Task: estimate the r2SCAN+rVV10 result for amorphous Hf76Sc14Ta10 oxide (remark: a learned potential made the glass).
Answer: average Born effective charge of Hf 5.05 e, average Born effective charge of O -2.51 e, average Born effective charge of Sc 3.92 e and average Born effective charge of Ta 5.82 e

Q: What does r2SCAN with HSE06's shift give for amorphous Ge18As32S50 (at.%) (remark: a learned potential made the glass)?
A: The index of refraction at 1550 nm is 2.530.